Calculations on a substitutional cobalt impurity at the aluminum site (Co_Al) in 2H-aluminum nitride (charge -2, spin 1, about C1 symmetry, nucleus: Al with 4 N at 1.88 to 1.89 Å, 5.02 Å from the atom with the most spin) with PBEsol on HSE06 geometries (remark: the isotropic part lacks core polarization) yield an isotropic ²⁷Al HFCC of 3.91 MHz and a ²⁷Al anisotropic hyperfine constant b (A∥ = a + 2b) of 0.41 MHz.
With r2SCAN ΔSCF on r2SCAN+rVV10 geometries, we obtain for a Hf atom (in C7H11HfN; bonded to N and 5 C, and to 2 O of the surface) of the adsorbed product of the step O-H* + O-Hf(C5H5)(NMe2)2* → (O)2Hf(C5H5)(NMe2)* + HNMe2 (earlier: HfCp(NMe2)3 binds at O-H and loses NMe2 as HNMe2) on hydroxylated hexagonal La2O3(0001), with 10.0 OH per nm² (coverage 0.83 per nm²) (remark: not checked against measurements; one of several forms of this termination; the surface is metastable, as it has a lower form; the product may have lower forms; a little less sure, as it converged slowly; less sure for a transition metal in a compound) a Hf 4f7/2 binding energy shift with respect to Hf coordinated by 3 N and 5 C in gas-phase CpHf(NMe2)3 of -1.21 eV and a final-state (screening) part of the Hf 4f7/2 shift (relative to Hf bonded to 3 N and 5 C in gaseous HfCp(NMe2)3) of -0.69 eV.
Calculations on a substitutional chromium impurity at the aluminum site (Cr_Al) in alpha-alumina (R3̄c) (charge -2, spin 5/2, about C3 symmetry, nucleus: O with 3 Al at 1.78 to 1.87 Å, 2.5 Å from the atom with the most spin, mean of 3 alike) with DD-PBE0 on HSE06 geometries yield an isotropic hyperfine parameter a for ¹⁷O of -8.77 MHz, an anisotropic ¹⁷O hyperfine coupling constant b (A∥ = a + 2b) of -1.12 MHz, a ¹⁷O CQ of 3.13 MHz and a local spin population from Voronoi analysis of 0.046 electrons.
With HSE06 hybrid DFT, we obtain for an O atom (bonded to 3 Zr at 1.96 to 2.18 Å; 3.3 Å from the defect's centre; 1.5 Å into the amorphous ZrO2 from the interface) at an O vacancy (charge +1; spin moment 1 μB; 2.8 Å into the amorphous ZrO2 from the interface) in a stack of amorphous ZrO₂ film on amorphous SiO₂ (remark: one small model of the interface; includes a wider rearrangement of the stack; atoms move off their sites) a ground-state O partial charge from intrinsic atomic orbitals of -0.78 e.